DFT results

When InP (F-43m) is measured, the shear modulus is 33 GPa. When InP (zincblende, F-43m) is measured, the Young's modulus is 93.8 GPa (isotropic polycrystal average). When NaCl-type indium(III) phosphide is calculated with PBE+D3(BJ), the density of states within about 0.2 eV of the Fermi energy is 0.520 states/eV per atom, the average band velocity magnitude at E_F is 7.333 10⁵ m/s, the Voigt–Reuss–Hill shear modulus is 41.16 GPa, the E_Hill is 106.1 GPa and the ΔE relative to the ZB phase is 168.5 meV per atom.